Calculated properties

| Formula | Space group | Case | Functional | Result |
|---|---|---|---|---|
| NaMn<sub>3</sub>O<sub>6</sub> | C2/m | (010) surface, d<sub>slab</sub> = 12.6 Å | r²SCAN | largest spin moment on one atom 3.603 μB |
| Na<sub>2</sub>LaO<sub>6</sub>I | R-3 | F at the O position (F<sub>O</sub>), 1 out of 18 | GGA-PBEsol | substitution energy -1.04 eV |
| Tl<sub>2</sub>HSI | P4mm | - | r²SCAN | lattice constant a 5.951 Å; lattice constant c 4.218 Å |
| delafossite CuGaO<sub>2</sub> | R-3m | P at the Ga position (P<sub>Ga</sub>), 14.3% P-doped | GGA-PBEsol | onset of strong absorption (10 per μm) 2.535 eV; reflectance at 589 nm 22.89 %; refractive index at 589 nm 2.815; extinction coefficient at 589 nm 0.222; refractive index at 193 nm 1.768; extinction coefficient at 193 nm 1.020 |
| MgSn<sub>2</sub> | C2/m | (110) surface, d<sub>slab</sub> = 6.1 Å | MACE-MPA-0 (machine-learned potential) | surface energy 0.36 J/m2 |
| CdP<sub>2</sub> | Pna2<sub>1</sub> | Ga at the P position (Ga<sub>P</sub>) (site 2 of 2), 1 out of 16 | GGA-PBEsol | substitution energy 1.27 eV |
| ordered PbS0.25Se0.25Te0.5 | P2/m, no. 10 | neutral sulfur-on-tellurium antisite (S_Te) (site 2 of 2), 32-atom supercell | HSE | computed widest gap near the Fermi level 1.004 eV; computed gap between filled and empty levels 1.004 eV |
| Zr<sub>3</sub>NO | R-3 | (0001) surface, d<sub>slab</sub> = 5.2 Å | SOGGA | computed band gap 0.00 eV |
| ZrMo<sub>4</sub> | I4/m | - | r²SCAN | lattice constant a 7.222 Å; lattice constant c 3.197 Å; density 9.462 g/cm³; mean distance to the nearest neighbour 2.750 Å; shortest distance between two atoms 2.727 Å |
| Hf<sub>2</sub>AlN MAX phase | - | neutral N interstitial (N<sub>i</sub>), vs. pure elements, 32 atoms/cell | GGA-PBEsol | defect formation energy -0.77 eV |
| Rh<sub>5</sub>Al | Cmmm | In at the Al position (In<sub>Al</sub>), 1 out of 6 | r²SCAN | lattice constant a 3.803 Å; lattice constant b 11.50 Å; lattice constant c 3.803 Å; mean distance from the doped site to its 12 nearest neighbours 2.750 Å; change in volume per atom 1.173 % |
| Rb<sub>2</sub>GeClI<sub>2</sub>Br | Immm | - | HSE | hole mass (harmonic mean over directions) 0.234 m_e |
| TiPo | P6<sub>3</sub>/mmc | (11-20) surface, d<sub>slab</sub> = 7.4 Å | DFT-LDA | work function 3.90 eV |
| AgCu | P4/nmm | (100) surface, d<sub>slab</sub> = 8.5 Å | HSE | density of states within about 0.2 eV of the Fermi level 0.242 states/eV per atom |
| HfWO4 | I41md | (100) surface, 10.2 Å film | MS-PBEl | density of states within about 0.2 eV of the Fermi level 0.287 states/eV per atom |
| L12 MnPt<sub>3</sub> | Pm-3m | (311) surface, d<sub>slab</sub> = 4.7 Å | DFT-LDA | work function 5.65 eV |